otherwise H-terminated Si(110), band of the bend of SiH bonded to three Si (4 modes per cell) at the reacting site before the step Si2H6(g) → SiH3* + SiH3* (at two bonded surface atoms (bare Ge and bare Ge)), 1.3 nm² surface cell; r2SCAN+rVV10 (remark: not checked against measurements; this method's intensities are noisy on Si and Ge, and weak ones by twofold or more); infrared intensity I⊥ (per cell, field perpendicular to the surface plane): 2.2 km/mol
α-cristobalite SiO2(101) with 4.9 single silanols per nm², etch step (*CH2)SiF2(CH3) + HF(g) → *CH3 + SiF3(CH3)(g) (HF breaking the last Si-C back bond), 1.63 nm² cell; HSE06-D3(BJ)//r2SCAN+rVV10 with a ωB97M-V cluster correction (remark: r2SCAN+rVV10 missed its lab check on barriers); barrier height ΔE‡ above the adsorbed pre-reaction complex: 2.01 eV; barrier height relative to the separated reactants: 1.41 eV; activation energy of the reverse reaction starting from the adsorbed products: 2.88 eV